Calculations on a Pb dopant on a Sn site in monoclinic Na2CoSnO4 [P2/m, no. 10] (1 in 4) with GGA-PBEsol yield a total magnetic moment per cell of 12.06 Bohr magnetons and a maximum site-projected spin moment of 2.557 Bohr magnetons. With AM05, we obtain for a Ge dopant on an As site in orthorhombic Ba2CdAsBi [Cmc2_1, no. 36] (1 in 6) (remark: doubtful: the moment doesn't fit the electron count, so bands are partly filled on this k-mesh) a total magnetic moment per cell of 0.519 Bohr magnetons and a maximum site-projected spin moment of 0.110 Bohr magnetons. With GGA-PBEsol, we obtain for a neutral Ni-on-Mn antisite in Ca3MnNiO6 [R-3c] (44-atom cell) (remark: not the ground state) a total magnetic moment per cell of 17 Bohr magnetons and a maximum site-projected spin moment of 2.414 Bohr magnetons. Calculations on a Fe dopant on a Mn site in monoclinic Mn2SCl2 [C2/m, no. 12] (1 in 12) with LDA yield a total magnetic moment per cell of 1 Bohr magnetons and a maximum site-projected spin moment of 4.391 Bohr magnetons. With v2-sregTM, we obtain for a neutral missing In atom in monoclinic Ag2In2GeO6 [C2/m, no. 12] (33-atom cell) (remark: doubtful: the moment doesn't fit the electron count, so bands are partly filled on this k-mesh) a total magnetic moment per cell of 1.185 Bohr magnetons and a maximum site-projected spin moment of 0.195 Bohr magnetons. With GGA-PBEsol, we obtain for an Ag dopant on a Cu site in monoclinic Rb2CuCl2Br2 [P2_1/c, no. 14] (1 in 4) (remark: doubtful: the k-mesh, or the interpolation on it, may be too coarse) a total magnetic moment per cell of 0.000 Bohr magnetons and a maximum site-projected spin moment of 0.000 Bohr magnetons. Calculations on a Sb dopant on a Se site (site 4 of 8) in trigonal Cd4HgZn3Se8 [P3m1, no. 156] (1 in 24) with r²SCAN (remark: doubtful: the moment doesn't fit the electron count, so bands are partly filled on this k-mesh) yield a total magnetic moment per cell of 0.556 Bohr magnetons and a maximum site-projected spin moment of 0.140 Bohr magnetons. Calculations on a neutral missing Os atom in 3C-BaOsO3 (35-atom cell) with HISS yield a total magnetic moment per cell of 16 Bohr magnetons and a maximum site-projected spin moment of 1.403 Bohr magnetons. Calculations on a Cl dopant on an O site (next to 1 Ge) in tetragonal Ba2MgGe2O7 [P-42_1m, no. 113] (1 in 14) with LDA yield a total magnetic moment per cell of 0.944 Bohr magnetons and a maximum site-projected spin moment of 0.320 Bohr magnetons. With r2SCAN+D3(BJ)-ATM, we obtain for a Re dopant on an In site in hexagonal InGaO3 (1 in 8) (remark: doubtful: the moment doesn't fit the electron count, so bands are partly filled on this k-mesh) a total magnetic moment per cell of 2.936 Bohr magnetons and a maximum site-projected spin moment of 1.736 Bohr magnetons. With r²SCAN, we obtain for a neutral Ga vacancy (5-fold site) in Mg3Ga2O6 [R3m] (33-atom cell) a total magnetic moment per cell of 3 Bohr magnetons and a maximum site-projected spin moment of 0.672 Bohr magnetons. Calculations on an As dopant on a S site (next to 2 S) in monoclinic NaTlS3 [Cm, no. 8] (1 in 18) with TASK yield a total magnetic moment per cell of 1.001 Bohr magnetons and a maximum site-projected spin moment of 0.300 Bohr magnetons. With PBEsol+D3(BJ), we obtain for an As dopant on a S site in orthorhombic KHS [Cmcm, no. 63] (1 in 8) a total magnetic moment per cell of 1 Bohr magnetons and a maximum site-projected spin moment of 0.356 Bohr magnetons. Calculations on a W dopant on a Sn site in rock-salt SnSe [Fm-3m, no. 225] (1 in 16) with AM05 (remark: doubtful: the moment doesn't fit the electron count, so bands are partly filled on this k-mesh) yield a total magnetic moment per cell of 2.853 Bohr magnetons and a maximum site-projected spin moment of 1.823 Bohr magnetons. With r²SCAN, we obtain for a neutral missing Ca atom (5-fold site) in orthorhombic Ca3NbN3 [Cmcm, no. 63] (28-atom cell) (remark: doubtful: the moment doesn't fit the electron count, so bands are partly filled on this k-mesh) a total magnetic moment per cell of 0.667 Bohr magnetons and a maximum site-projected spin moment of 0.104 Bohr magnetons. Calculations on a neutral O vacancy in MnPd2O6 [P-31m] (27-atom cell) with rVV10 yield a total magnetic moment per cell of 9 Bohr magnetons and a maximum site-projected spin moment of 2.520 Bohr magnetons. Calculations on Si substituting for N (next to 1 Al, 2 Ga and 1 In) in InGaAlN3 [Cc] (16.7% Si) with mBJ yield a total magnetic moment per cell of 1 Bohr magnetons and a maximum site-projected spin moment of 0.226 Bohr magnetons. With r²SCAN, we obtain for a N dopant on an O site (2-fold site) in orthorhombic LuSeO3Cl [Pnma, no. 62] (1 in 12) a total magnetic moment per cell of 1 Bohr magnetons and a maximum site-projected spin moment of 0.557 Bohr magnetons. Calculations on an O dopant on a F site (site 1 of 2) in monoclinic In2ZrF6 [C2/m, no. 12] (1 in 18) with LDA yield a total magnetic moment per cell of 0.999 Bohr magnetons and a maximum site-projected spin moment of 0.463 Bohr magnetons. With MVS, we obtain for a Ti dopant on a Ba site in scheelite-type BaWO4 [I4_1/a, no. 88] (1 in 4) a total magnetic moment per cell of 1.993 Bohr magnetons and a maximum site-projected spin moment of 1.064 Bohr magnetons. Calculations on an Al dopant on a Pb site (site 3 of 3) in monoclinic Pb4Hf3TiO12 [Pm, no. 6] (1 in 8) with r²SCAN yield a total magnetic moment per cell of 1 Bohr magnetons and a maximum site-projected spin moment of 0.132 Bohr magnetons. Calculations on a neutral K vacancy (site 1 of 2) in K2NaInI4 [P2/m] (32-atom cell) with r2SCAN+D3(BJ)-ATM yield a total magnetic moment per cell of 1 Bohr magnetons and a maximum site-projected spin moment of 0.353 Bohr magnetons. With GGA-PBEsol, we obtain for P substituting for O (4-fold site) in orthorhombic LaScO3 [Pnma] (1 in 24) a total magnetic moment per cell of 1 Bohr magnetons and a maximum site-projected spin moment of 0.404 Bohr magnetons. Calculations on N substituting for O (6-fold site) in Rb2LaNb2O7Cl [P4/mmm] (7.14% N) with GGA-PBEsol yield a total magnetic moment per cell of 1 Bohr magnetons. Calculations on a neutral missing Ga atom (site 5 of 5) in monoclinic Ga5AlNP5 [Pm, no. 6] (24-atom cell) with r²SCAN (remark: doubtful: the moment doesn't fit the electron count, so bands are partly filled on this k-mesh) yield a total magnetic moment per cell of 2.014 Bohr magnetons and a maximum site-projected spin moment of 0.421 Bohr magnetons. Calculations on As substituting for O (5-fold site) in orthorhombic CaTiO3 [Pnma] (1 in 24) with GGA-PBEsol yield a total magnetic moment per cell of 1 Bohr magnetons and a maximum site-projected spin moment of 0.344 Bohr magnetons. With GGA-PBEsol, we obtain for Fe substituting for Ru in LaRuSbO6 [P312] (1 in 6) a total magnetic moment per cell of 16 Bohr magnetons and a maximum site-projected spin moment of 3.905 Bohr magnetons. Calculations on a neutral missing N atom (5-fold site) in orthorhombic Mg3MnN3 [Cmcm, no. 63] (28-atom cell) with GGA-PBEsol (remark: doubtful: the moment doesn't fit the electron count, so bands are partly filled on this k-mesh) yield a total magnetic moment per cell of 0.677 Bohr magnetons and a maximum site-projected spin moment of 2.098 Bohr magnetons. With HSE06+D3(BJ), we obtain for an Y dopant on a Ti site in triclinic TiGeSe6 [P-1, no. 2] (1 in 4) (remark: doubtful) a total magnetic moment per cell of 0.500 Bohr magnetons and a maximum site-projected spin moment of 0.096 Bohr magnetons. With GGA-PBEsol, we obtain for Y substituting for Mg in MgCN2 [R-3m] (1 in 16) (remark: doubtful) a total magnetic moment per cell of 0.440 Bohr magnetons and a maximum site-projected spin moment of 0.044 Bohr magnetons. With GGA-PBEsol, we obtain for L12 PtNi3 [Pm-3m] a total magnetic moment per cell of 19.28 Bohr magnetons and a maximum site-projected spin moment of 0.709 Bohr magnetons. Calculations on a Ni dopant on a Mn site in monoclinic NaMnSi2O6 [C2/c, no. 15] (1 in 4) with r2SCAN+rVV10 yield a total magnetic moment per cell of 13 Bohr magnetons and a maximum site-projected spin moment of 3.407 Bohr magnetons.